Calculated properties

Antisite boron on the nitrogen sublattice paired with antisite boron on the nitrogen sublattice in hexagonal BN (at the measured lattice, charge +1, spin 1/2, about Cs symmetry, nucleus: B with 2 N at 1.44 to 1.45 Å and 1 B at 1.79 Å, 1.79 Å from the atom with the most spin, mean of 2 alike) was studied in r2SCAN on HSE06 geometries (remark: in a test radical the isotropic part was over 25% off the all-electron value), where its isotropic ¹¹B hyperfine coupling constant equals -8.75 MHz and its dipolar hyperfine coupling T of ¹¹B (A∥ = a_iso + 2T) equals 0.61 MHz.